DFT results

Formula  Space group  System  Functional  Remark  Result
MgHfZnGa  Pmmm  +2.25% (010) biaxial strain, out-of-plane dimension fixed  hybrid DFT (HSE06)  -  density of states within about 0.2 eV of the Fermi level 0.265 states/eV per atom; mean Fermi velocity 7.471 10⁵ m/s; energy relative to the unstrained cell 11.38 meV/atom; mean in-plane stress, positive in tension 4.365 GPa
NbIr7  Fm-3m  -  GFN1-xTB (tight binding)  -  volume 15 Å³/atom
Ba2SrCa  P4mm  -  DFT (LDA)  -  density of states within about 0.2 eV of the Fermi level 1.276 states/eV per atom; mean Fermi velocity 2.240 10⁵ m/s
KLiTlSb  R3m  -  DFT (r2SCAN)  -  hole mass (harmonic mean over directions) 0.429 m_e
ordered In0.75Ga0.25As  R3m  -  PET-OMat-S (machine-learned potential)  -  volume 28 Å³/atom
Ti2Rh2AsP  P-4m2  -  optB88-vdW  -  elastic constant C13 136.6 GPa; elastic constant C33 210.9 GPa; elastic constant C44 70.77 GPa; Poisson's ratio (Hill average) 0.348; longitudinal speed of sound in a polycrystal 5.870 km/s; transverse speed of sound in a polycrystal 2.834 km/s
Zr2WSi2  P4/mbm  -  r2SCAN+SOC  doubtful: it includes the strain energy of another functional's geometry  formation energy -0.8 eV/atom
MgIn2Se4  I-42m  -  GW (G₀W₀@HSE06)  -  calculated smallest direct gap 2.419 eV
LaLuAg2Cu2Zn6  Imm2  (010) in-plane biaxial strain of +1.6%  DFT (r2SCAN)  -  density of states within about 0.4 eV of the Fermi level 0.466 states/eV per atom; energy relative to the unstrained cell 3.929 meV/atom; mean in-plane stress, positive in tension 2.135 GPa
HfNiCuIn  F-43m  -  rSCAN  -  formation energy -0.3 eV/atom
Ag2Cu5Al  I4/mmm  -  DFT-PBEsol  -  lowest optical phonon at the zone centre (negative if imaginary) 55.42 cm⁻¹; resistivity from phonons at 300 K (in the basal plane) 4.461 μΩ cm; resistivity from phonons at 300 K (along c) 4.726 μΩ cm; electron-phonon coupling constant λ 0.226; electrons' mean free path at 300 K 20.30 nm
ordered In0.5Al0.5O  P6_3/mmc  -  vdW-DF2  -  lowest optical phonon at the zone centre (negative if imaginary) 38.68 cm⁻¹
ordered Na0.25K0.75Br  Cmmm  -  MACE-MPA-0 (machine-learned potential)  -  volume 35 Å³/atom
RhCu  P4mm  -  DFT (r2SCAN)  -  density 10.86 g/cm³; mean distance to the nearest neighbour 2.574 Å; lattice constant a 2.674 Å; lattice constant c 10.68 Å; mean distance from the Rh site to its 12 nearest neighbours 2.638 Å
CaCoRuGe2  I-4m2  -  DFT (LDA)  -  volume 16 Å³/atom
Zr4SiC2S  P-6m2  -  PET-OMat-S (machine-learned potential)  -  volume 16 Å³/atom